DFT results

| compound | symmetry | functional | B$_{0}$ [GPa] |
|---|---|---|---|
| CaCdZn10 | P6/mmm | MACE-MPA-0 (machine-learned potential) | 54 |
| Ta2VOs | Fm-3m | PET-OMat-S (machine-learned potential) | 241 |
| ZrNbCN | No. 123 | PET-OMAD-S (machine-learned potential) | 258 |
| Cd$_{3}$Zn$_{5}$S$_{8}$ (cadmium zinc sulfide) | No. 156 | Stillinger-Weber (force field) | 82 |